Computed values

BaBS3 (P21/c); HSE06, on the structure from r2SCAN+rVV10; ion-clamped dielectric constant from the HSE06 hybrid functional: 3.98
(110) Ca2W3O8 surface (Cm); r2SCAN+U; γ_surf: 1.20 J/m²
Hg3SeS2 (Cc); Boltzmann equation in r2SCAN; average frequency-normalised phonon broadening at 300 K at the r2SCAN level: 12.3 %
Ti3CdC2 (P63/mmc); r2SCAN meta-GGA; bulk modulus B0: 148 GPa
SrTa2Ir2 (I4/mmm); the Boltzmann equation for a metal (r2SCAN, scaled by Ziman's formula, with PBEsol's spin-orbit correction); ρph(77 K) from Ziman's formula (r2SCAN, with any SOC correction): 3.92 μΩ cm
Pb5Zr3Ti2O15 (Cm); HSE06 hybrid DFT; HSE06 hole complexity factor: 1.6; minimum effective mass of holes over all directions at the HSE06 level: 0.46 mₑ; largest principal hole effective mass (HSE06): 1.10 mₑ; minimum vertical separation between the two highest valence bands near the VBM (HSE06): 0.13 eV; assured hole Fermi surface complexity factor (HSE06): 1.3; assured DOS mass md* for holes from HSE06: 0.86 mₑ
MgZrN2 (I41/amd); r2SCAN+rVV10; phononic thermal conductivity κph parallel to the crystallographic a axis at 300 K from the BTE at the r2SCAN level: 14.50 W/(m·K); lattice thermal conductivity along the b axis at 300 K (BTE, r2SCAN): 14.50 W/(m·K); r2SCAN BTE lattice thermal conductivity along c at 300 K: 11.64 W/(m·K); mean free path above which phonons carry half of the heat at 300 K (Boltzmann transport, r²SCAN): 122.1 nm; mean κ_lat at 300 K with no phonon–isotope scattering (r2SCAN phonon BTE): 13.85 W/(m·K); 4-phonon to total scattering rate ratio for heat-carrying modes (phonon BTE, r2SCAN, 300 K): 8.6 %
Y5Ge2Sb2 (Cmce); G₀W₀@r2SCAN; G0W0 electron lifetime at 2 eV: 4.3 fs; electron λ_inel (2 eV, G₀W₀): 1.3 nm; electron λ_inel (5 eV, G₀W₀): 0.3 nm; G0W0 hole lifetime at 2 eV: 7.8 fs; hole IMFP at 2 eV (G0W0): 1.2 nm